Simulation summary

Task: estimate the r2SCAN+rVV10 result for a parallel-plate capacitor of wurtzite-type Al0.67Sc0.33N(0001) with both Mo(110) plates grounded (8 cation planes thick, ordered alloy with zigzag chains of the rarer cation, bcc Mo strained to fit the film, single domain, with 1/3 F added for each outermost cation at its top interface) (remark: not checked against measurements; an interface reacted; such voltages were far off in lab checks, mostly with the wrong sign).
Answer: built-in voltage (top electron barrier minus bottom, at zero displacement field) 0.03 V